Simulation summary

At the r²SCAN level, Ru2SbAs3 (Pm, #6) shows a vibrational contribution to the free energy at 50 K of 36 meV/atom, a vibrational contribution to the free energy at 100 K of 34 meV/atom, a vibrational contribution to the free energy at 200 K of 19 meV/atom, a vibrational contribution to the free energy at 298 K of -6 meV/atom, a vibrational contribution to the free energy at 600 K of -126 meV/atom and a vibrational contribution to the free energy at 1000 K of -344 meV/atom.